Calculated properties

Within PBEsol on rescaled r²SCAN geometries (VASP), Al_C at the (111) intrinsic stacking fault in carbon (C) in Fd3̄m, No. 227 (net charge -1, measured from its energy on the bulk site) (remark: not checked against measurements) is found to have an E_seg (hexagonal stacking, 0.3 Å from the fault midplane) of -0.595 eV and an E_seg (hexagonal stacking, 1.8 Å from the fault midplane) of -0.195 eV.